At the scalar-relativistic r2SCAN level, a single gas-phase pair of neutral Tc and Te atoms (lowest electronic state found, head-on collision, by centre-of-mass energy) (remark: not checked against measurements; r2SCAN's free Tc atom has a configuration that isn't the lowest in CCSD(T)) shows a distance of closest approach r0 at E = 1 eV of 1.943 Å, a distance of closest approach r0 at E = 3 eV of 1.875 Å, a distance of closest approach r0 at E = 10 eV of 1.722 Å, a distance of closest approach r0 at E = 30 eV of 1.510 Å and a distance of closest approach r0 at E = 100 eV of 1.229 Å.
According to scalar-relativistic Hartree-Fock, a single gas-phase pair of neutral Al and Xe atoms (lowest electronic state found, head-on collision, by centre-of-mass energy) (remark: not checked against measurements) has a distance of closest approach r0 at E = 1000 eV of 0.555 Å and a distance of closest approach r0 at E = 3000 eV of 0.3704 Å.
At the scalar-relativistic MP2 level, a single gas-phase pair of neutral Cr and Ir atoms (lowest electronic state found, head-on collision, by centre-of-mass energy) (remark: not checked against measurements; lacks spin-orbit coupling, which matters here) shows a distance of closest approach r0 at E = 100 eV of 1.052 Å.
According to scalar-relativistic MP2, a single gas-phase pair of neutral Fe and Os atoms (lowest electronic state found, head-on collision, by centre-of-mass energy) (remark: not checked against measurements; lacks spin-orbit coupling, which matters here; far from CCSD(T), as second order isn't enough) has a distance of closest approach r0 at E = 30 eV of 1.257 Å.
According to scalar-relativistic Hartree-Fock, the S–S pair (neutral atoms, isolated) (lowest electronic state found, head-on collision, by centre-of-mass energy) (remark: not checked against measurements) has a distance of closest approach r0 at E = 1000 eV of 0.4296 Å and a distance of closest approach r0 at E = 3000 eV of 0.264 Å.
According to scalar-relativistic MP2, a single gas-phase pair of neutral Sc and Pb atoms (lowest electronic state found, head-on collision, by centre-of-mass energy) (remark: not checked against measurements; lacks spin-orbit coupling, which matters here) has a distance of closest approach r0 at E = 1 eV of 2.153 Å, a distance of closest approach r0 at E = 3 eV of 1.961 Å, a distance of closest approach r0 at E = 10 eV of 1.734 Å, a distance of closest approach r0 at E = 30 eV of 1.477 Å and a distance of closest approach r0 at E = 100 eV of 1.166 Å.
According to scalar-relativistic ωB97M-V, a single gas-phase pair of neutral W and Ir atoms (lowest electronic state found, head-on collision, by centre-of-mass energy) (remark: not checked against measurements; lacks spin-orbit coupling, which matters here) has a distance of closest approach r0 at E = 1 eV of 1.737 Å, a distance of closest approach r0 at E = 3 eV of 1.689 Å, a distance of closest approach r0 at E = 10 eV of 1.581 Å, a distance of closest approach r0 at E = 30 eV of 1.423 Å and a distance of closest approach r0 at E = 100 eV of 1.205 Å.
At the scalar-relativistic MP2 level, a single gas-phase pair of neutral C and Mg atoms (lowest electronic state found, head-on collision, by centre-of-mass energy) (remark: not checked against measurements) shows a distance of closest approach r0 at E = 1000 eV of 0.2705 Å and a distance of closest approach r0 at E = 3000 eV of 0.1469 Å.